DFT results

## MgSe (space group P42/mnm), +2.25% shear strain between [001] and [110]
DFT-r2SCAN results
strain energy per atom: 0.639 meV atom⁻¹
shear stress: 0.336 GPa

## chalcopyrite CuInS2, -1.5% biaxial strain parallel to (001)
SOGGA results
strain energy per atom: 2.227 meV atom⁻¹
mean in-plane normal stress in the tension-positive convention: -1.108 GPa

## cubic BaMoO3, +2.4% biaxial strain parallel to (001)
TPSS results
remark: doubtful
strain energy per atom: 14.69 meV atom⁻¹

## α-V2O5 (space group Pmmn), +3% biaxial strain in the (100) plane
r2SCAN+D3(BJ) results
strain energy per atom: 7.939 meV atom⁻¹
mean in-plane normal stress in the tension-positive convention: 3.077 GPa

## InAl5As3P3 (space group #156), under biaxial strain of -3% in the (0001) plane, other dimensions fixed
GFN1-xTB (tight binding) results
strain energy per atom: 20.75 meV atom⁻¹
mean in-plane normal stress in the tension-positive convention: -5.295 GPa

## Li2InGaSe4 (space group #82), ε_[001] = +3%, uniaxial
r2SCAN+D3(BJ) results
strain energy per atom: 1.864 meV atom⁻¹
uniaxial tensile stress (negative in compression): 0.869 GPa

## Sc4AsSb2Bi (space group P2/m), -2.4% biaxial strain in the (001) plane
PET-OMAD-S (machine-learned potential) results
strain energy per atom: 8.274 meV atom⁻¹
mean in-plane normal stress in the tension-positive convention: -2.315 GPa

## MgCN2 (space group #194), shear strain of +4.5% between the [1-100] and [0001] directions
OFR2 results
strain energy per atom: 0.099 meV atom⁻¹
shear stress: 0.158 GPa

## PbSe2 (space group I4/mcm), -1.5% uniaxial strain along [100]
GFN1-xTB (tight binding) results
strain energy per atom: 1.463 meV atom⁻¹
uniaxial tensile stress (negative in compression): -1.319 GPa

## wurtzite MgTe (space group P63mc), -1.5% biaxial strain in the (0001) plane
DFT-r2SCAN results
strain energy per atom: 3.255 meV atom⁻¹
mean in-plane normal stress in the tension-positive convention: -1.044 GPa

## CsPdBr3 (space group #12), under biaxial strain of +4.5% in the (100) plane, other dimensions fixed
DFT-PBEsol results
strain energy per atom: 7.373 meV atom⁻¹
mean in-plane normal stress in the tension-positive convention: 0.617 GPa

## Ga5N2As2Sb (space group #160), +1% biaxial strain parallel to (0001)
HSE12s results
strain energy per atom: 2.090 meV atom⁻¹
mean in-plane normal stress in the tension-positive convention: 1.726 GPa